PBEsol on r²SCAN geometries gives La substituting for Ti in amorphous TiSi (mean over sites) (remark: not checked against measurements; a learned potential made the glass; some hops differ from the host atom's; sites were chosen for an easy hop of the host's atom) a solute–vacancy binding energy for an adjacent Ti vacancy (positive = attraction) of 0.88 eV.